Calculated properties

crystal  symmetry  case  functional  result
zirconium disilicide  No. 63  -  DFT-r2SCAN  bulk modulus K 131 GPa
LuY5ZrN6F2  No. 160  -  r²SCAN+rVV10  ΔHf -2.43 eV/atom
Ca3Cd8  No. 71  -  DFT-r2SCAN  ρ_calc 6.17 g/cm^3; energy relative to competing phases 15 meV/atom; cohesive energy per atom 1.66 eV/atom; total density of states (TDOS) at EF 0.48 per eV per atom
Ta3Nb2Te  P21/c  (100) surface, slab: large  DFT-r2SCAN  Ead of H using r²SCAN -0.62 eV; Ead of Cl using r²SCAN -0.93 eV; r2SCAN adsorption energy of H relative to that of Cl 0.31 eV